The reaction NH3(g) → NH2* + H* (dissociative adsorption; NH2 goes to the Al atom and H to the N atom) at two top atoms that surface each other across a trough (bare Al and bare N) on bare AlN(10$\bar{1}$0) surface (1.23 nm² surface cell) was studied in r²SCAN+rVV10, where its d(N-Al) of the new bond, product equals 1.85 angstrom and its d(H-N) of the new bond, product equals 1.04 angstrom.